DFT results

According to HSE, B4As3P (P-43m) has a formation energy of -0.21 eV per atom.
According to TM, ordered RuAl₁.₅Ga₀.₅ (C2, monoclinic) has a formation energy of -0.66 eV per atom.
According to DFT-LDA, Mg3ZnCd2S4Se2 (P1) (remark: doubtful: it includes the strain energy of another functional's geometry) has a formation energy of -1.05 eV per atom.
At the optB86b-vdW level, FrAuSe (Cmcm) (remark: doubtful: it includes the strain energy of another functional's geometry) shows a formation energy of -0.70 eV per atom.
According to GGA-PBEsol, HgCaI₂ (R3̄m, rhombohedral) (remark: doubtful: it relaxed to a cell whose proportions differ from the given one's by over 8%) has a formation energy of -1.28 eV per atom.
According to rev-vdW-DF2, SnTiHfS₆ (Cm, monoclinic) has a formation energy of -1.19 eV per atom.
According to GGA-PBEsol, Sc4IrCoNi2 (R-3m) has a formation energy of -0.60 eV per atom.
At the r²SCAN level, MoZrTi₂Se₈ (C2/m, monoclinic) (remark: doubtful: it includes the strain energy of another functional's geometry) shows a formation energy of -1.14 eV per atom.
According to HSE, AuRhMg₂ (P4/mmm, tetragonal) (remark: doubtful: it includes the strain energy of another functional's geometry) has a formation energy of -0.66 eV per atom.
At the DFT-LDA level, Co₂Ir₂Ru (P3̄m1, trigonal) (remark: doubtful: it includes the strain energy of another functional's geometry) shows a formation energy of 0.05 eV per atom.
According to GAM, Hf3Si (Pm-3m) (remark: doubtful: it includes the strain energy of another functional's geometry) has a formation energy of -0.33 eV per atom.
At the GGA-PBEsol level, Sn₃InAu₄Cd₄ (P4̄3m, cubic) shows a formation energy of -0.20 eV per atom.
At the r²SCAN level, InPt₅ (Cmmm, orthorhombic) shows a formation energy of -0.28 eV per atom.
At the r²SCAN level, ZrTa2C3 (C2/c) shows a formation energy of -0.87 eV per atom.
At the r²SCAN level, AgCuAs₂O₄ (P1, triclinic) shows a formation energy of -0.91 eV per atom.
At the SOGGA level, W₂BaO₆ (P3̄1m, trigonal) shows a formation energy of -2.24 eV per atom.